First-principles data

Q: What does PBEsol give for ScBiS2 (#15) (uniaxially strained by -2.4% along [010]) (remark: without LO-TO splitting)?
A: The top zone-centre optical mode is 365 cm⁻¹.

Task: estimate the PBEsol result for Y2ScGaN4 (#47) (remark: without LO-TO splitting).
Answer: top zone-centre optical mode 627 cm⁻¹

Q: What does r2SCAN give for Sr4ZnAu (#123) (remark: without LO-TO splitting)?
A: The top zone-centre optical mode is 121 cm⁻¹.

Q: What does MACE-MPA-0 (machine-learned potential) give for Rh2CuInB (#123) (remark: without LO-TO splitting)?
A: The top zone-centre optical mode is 558 cm⁻¹.

Q: What does r2SCAN give for La3YSc4Sb4 (#107) ([001], [100] shear strain component = +1.8%) (remark: without LO-TO splitting)?
A: The top zone-centre optical mode is 238 cm⁻¹.

Task: estimate the r2SCAN result for ScMo5 (#12) (under 6 GPa) (remark: without LO-TO splitting).
Answer: top zone-centre optical mode 305 cm⁻¹

Task: estimate the PBEsol result for CrB-type VB (Cmcm) (-2.4% uniaxial strain along [010], other dimensions held) (remark: without LO-TO splitting).
Answer: top zone-centre optical mode 807 cm⁻¹

Q: What does PBEsol give for AgAuO2 (Pmmm) (remark: without LO-TO splitting)?
A: The top zone-centre optical mode is 553 cm⁻¹.

Task: estimate the PET-MAD-S 1.6+D3(BJ) (machine-learned potential) result for WMoS3Se (#156) (remark: without LO-TO splitting).
Answer: top zone-centre optical mode 438 cm⁻¹

Q: What does B1WC give for NaAlS2 (#166) (remark: without LO-TO splitting)?
A: The top zone-centre optical mode is 449 cm⁻¹.

Q: What does r2SCAN give for barium zincate (#152) (uniaxially strained by -1.2% along [0001]) (remark: without LO-TO splitting)?
A: The top zone-centre optical mode is 629 cm⁻¹.

Q: What does r2SCAN+D3(BJ) give for SrCaHf2N4 (#99) (+0.8% equibiaxial strain in (001)) (remark: without LO-TO splitting)?
A: The top zone-centre optical mode is 768 cm⁻¹.